Crystal & Symmetry & Case & Functional & Remark & ⁶⁹Ga isotropic hyperfine coupling [MHz] & Ga-69 dipolar hyperfine constant A_dip (A∥ = A_iso + 2A_dip) [MHz] \\
\hline
wurtzite gallium nitride & P6₃mc & Fe_{Ga}–Liᵢ, charge 0, spin 2, about Cs symmetry, nucleus: Ga with 4 N at 1.91 to 1.96 Å, 3.06 Å from the atom with the most spin, mean of 2 alike & DD-PBE0 on HSE06 geometries & the isotropic part lacks core polarization & 10.2 & 0.76 \\
β-gallium oxide & - & Cl_{O}–Li_{Ga}, charge +1, spin 1, on the Ga site with 4 O at a mean 1.84 Å and the O site with 3 Ga at a mean 1.91 Å, about Cs symmetry, nucleus: Ga with 4 O at 1.82 to 1.89 Å, 1.89 Å from the atom with the most spin, mean of 2 alike & DD-PBE0 on HSE06 geometries & the isotropic part lacks core polarization & -36.3 & 0.63 \\
ZB gallium arsenide & - & Ga_{As}–Te_{As}, charge 0, spin 1/2, about Cs symmetry, nucleus: Ga with 4 Ga at 2.38 to 2.56 Å, part of the defect and with the most spin & PBEsol on HSE06 geometries & the isotropic part lacks core polarization & -3.62 & 58.4 \\